{"compound": "Pb₃SnMgTe₅", "space_group": "R3m, No. 160", "method": "MACE-MPA-0 (machine-learned potential)", "remark": "without LO-TO splitting", "maximum zone-center phonon frequency (no LO-TO splitting) [cm^-1]": 190}
{"compound": "Hf3RuC2N2", "space_group": "R-3m", "method": "PET-OMat-S (machine-learned potential)", "remark": "without LO-TO splitting", "maximum zone-center phonon frequency (no LO-TO splitting) [cm^-1]": 650}
{"compound": "WMoS₃Se", "system": "freestanding sheet, in-plane uniaxial ε = +2%, ⊥ shortest lattice translation", "method": "Stillinger-Weber (force field)", "remark": "without LO-TO splitting", "maximum zone-center phonon frequency (no LO-TO splitting) [cm^-1]": 489}
{"compound": "Ge2H8NO2P", "space_group": "P21/c", "method": "r2SCAN+D3(BJ)-ATM", "remark": "without LO-TO splitting", "maximum zone-center phonon frequency (no LO-TO splitting) [cm^-1]": 3202}
{"compound": "Hf₄ZrMn₅", "space_group": "P4/mmm, No. 123", "method": "PET-OMat-S (machine-learned potential)", "remark": "without LO-TO splitting", "maximum zone-center phonon frequency (no LO-TO splitting) [cm^-1]": 195}
{"compound": "WCo7", "space_group": "Fm-3m", "method": "PET-OMat-S (machine-learned potential)", "remark": "without LO-TO splitting", "maximum zone-center phonon frequency (no LO-TO splitting) [cm^-1]": 270}
{"compound": "rock-salt YN", "space_group": "Fm-3m", "system": "-1.6% biaxial strain in the (110) plane", "method": "hybrid DFT (HSE06)", "remark": "without LO-TO splitting", "maximum zone-center phonon frequency (no LO-TO splitting) [cm^-1]": 264}
{"compound": "CoNi₆Sb", "space_group": "P4/mmm, No. 123", "method": "PET-OMat-S (machine-learned potential)", "remark": "without LO-TO splitting", "maximum zone-center phonon frequency (no LO-TO splitting) [cm^-1]": 266}
{"compound": "Lu₂S₂Te", "space_group": "P3̄m1, No. 164", "method": "PET-OMat-S (machine-learned potential)", "remark": "without LO-TO splitting", "maximum zone-center phonon frequency (no LO-TO splitting) [cm^-1]": 281}
{"compound": "Bi₄Te₂S", "space_group": "R3̄m, No. 166", "method": "PET-OMat-S+D3(BJ) (machine-learned potential)", "remark": "without LO-TO splitting", "maximum zone-center phonon frequency (no LO-TO splitting) [cm^-1]": 189}
{"compound": "K2NaNF6", "space_group": "Fm-3m", "method": "DFT (PBEsol)", "remark": "without LO-TO splitting", "maximum zone-center phonon frequency (no LO-TO splitting) [cm^-1]": 500}
{"compound": "PbSn₄O₉", "space_group": "C2, No. 5", "method": "DFT (PBEsol)", "remark": "without LO-TO splitting", "maximum zone-center phonon frequency (no LO-TO splitting) [cm^-1]": 784}
{"compound": "Hf₃Ir", "space_group": "Pm3̄n, No. 223", "method": "MACE-MPA-0 (machine-learned potential)", "remark": "without LO-TO splitting", "maximum zone-center phonon frequency (no LO-TO splitting) [cm^-1]": 132}
{"compound": "Li₂RaTiSe₄", "space_group": "I4̄2m, No. 121", "method": "PET-MAD-S 1.6 (machine-learned potential)", "remark": "without LO-TO splitting", "maximum zone-center phonon frequency (no LO-TO splitting) [cm^-1]": 324}
{"compound": "Cd₃In", "space_group": "Pm3̄m, No. 221", "system": "(001) plane strained biaxially by +2.4%, remaining dimensions unchanged", "method": "DFT (PBEsol)", "remark": "without LO-TO splitting", "maximum zone-center phonon frequency (no LO-TO splitting) [cm^-1]": 112}
{"compound": "TiIrRhCd", "space_group": "F4̄3m, No. 216", "method": "DFT (PBEsol)", "remark": "without LO-TO splitting", "maximum zone-center phonon frequency (no LO-TO splitting) [cm^-1]": 209}
{"compound": "C₃H₃BrN₂O₃", "space_group": "P2₁/m, No. 11", "method": "MACE-MPA-0+D3(BJ) (machine-learned potential)", "remark": "without LO-TO splitting", "maximum zone-center phonon frequency (no LO-TO splitting) [cm^-1]": 3070}
{"compound": "TaMnNi2", "space_group": "I4/mmm", "method": "PET-OMat-S (machine-learned potential)", "remark": "without LO-TO splitting", "maximum zone-center phonon frequency (no LO-TO splitting) [cm^-1]": 242}
{"compound": "Ti3Ag2", "space_group": "I4/mmm", "method": "hybrid DFT (HSE06)", "remark": "without LO-TO splitting", "maximum zone-center phonon frequency (no LO-TO splitting) [cm^-1]": 293}
{"compound": "SrPbHf₂O₆", "space_group": "Imm2, No. 44", "method": "MACE-MPA-0 (machine-learned potential)", "remark": "without LO-TO splitting", "maximum zone-center phonon frequency (no LO-TO splitting) [cm^-1]": 754}
{"compound": "MgMnF₆", "space_group": "P312, No. 149", "method": "DFT (PBEsol)", "remark": "without LO-TO splitting", "maximum zone-center phonon frequency (no LO-TO splitting) [cm^-1]": 618}
{"compound": "Te₂O₂SeS", "space_group": "Pm, No. 6", "method": "SevenNet-l3i5+D3(BJ) (machine-learned potential)", "remark": "doubtful: it relaxed to a cell whose proportions differ from the given one's by over 8%; without LO-TO splitting", "maximum zone-center phonon frequency (no LO-TO splitting) [cm^-1]": 579}
{"compound": "Ba₅Hg", "space_group": "C2/m, No. 12", "method": "PET-OMat-S (machine-learned potential)", "remark": "without LO-TO splitting", "maximum zone-center phonon frequency (no LO-TO splitting) [cm^-1]": 78}
{"compound": "C₁₂H₄I₄O₂S₄", "space_group": "P1̄, No. 2", "system": "under an applied pressure of 8 GPa", "method": "r2SCAN+rVV10", "remark": "without LO-TO splitting", "maximum zone-center phonon frequency (no LO-TO splitting) [cm^-1]": 3272}
{"compound": "ScPtNS", "space_group": "P4/mmm, No. 123", "method": "PET-OMat-S (machine-learned potential)", "remark": "without LO-TO splitting", "maximum zone-center phonon frequency (no LO-TO splitting) [cm^-1]": 348}
{"compound": "HfTaWN₃", "space_group": "P3m1, No. 156", "method": "PET-OMAD-S (machine-learned potential)", "remark": "without LO-TO splitting", "maximum zone-center phonon frequency (no LO-TO splitting) [cm^-1]": 608}
{"compound": "TaNbNi", "space_group": "Fmmm", "method": "SevenNet-l3i5 (machine-learned potential)", "remark": "without LO-TO splitting", "maximum zone-center phonon frequency (no LO-TO splitting) [cm^-1]": 322}
{"compound": "KCaBi", "space_group": "P4/nmm, No. 129", "method": "DFT (r2SCAN)", "remark": "without LO-TO splitting", "maximum zone-center phonon frequency (no LO-TO splitting) [cm^-1]": 194}
{"compound": "AgCdF₃", "space_group": "Pm3̄m, No. 221", "method": "DFT-LDA", "remark": "without LO-TO splitting", "maximum zone-center phonon frequency (no LO-TO splitting) [cm^-1]": 570}
{"compound": "TaW₅Re", "space_group": "Fmm2, No. 42", "method": "MACE-MPA-0 (machine-learned potential)", "remark": "without LO-TO splitting", "maximum zone-center phonon frequency (no LO-TO splitting) [cm^-1]": 194}
{"compound": "Fe5Co6In", "space_group": "Immm", "method": "MACE-MPA-0 (machine-learned potential)", "remark": "without LO-TO splitting", "maximum zone-center phonon frequency (no LO-TO splitting) [cm^-1]": 267}
{"compound": "InAl₄N₅", "space_group": "Imm2, No. 44", "method": "PET-OMAD-S (machine-learned potential)", "remark": "without LO-TO splitting", "maximum zone-center phonon frequency (no LO-TO splitting) [cm^-1]": 762}